Simulation summary

crystal	symmetry	system	functional	remark	result
CdCON2H4Cl2	P-1	S on Cl's site, site 2i at 0.19 0.69 0.99	HSE	-	(+/0) donor level above the valence band 0.38 eV; (+/0) donor level below the conduction band 4.87 eV; (0/−) acceptor level above the valence band 1.63 eV; (0/−) acceptor level below the conduction band 3.63 eV
baddeleyite (ZrO2)	-	(Ga_Zr + Ti_Zr) complex	HSE	the host may rearrange around Ga_Zr–Ti_Zr(+2); shallow levels aren't counted	most positive stable charge state 2 e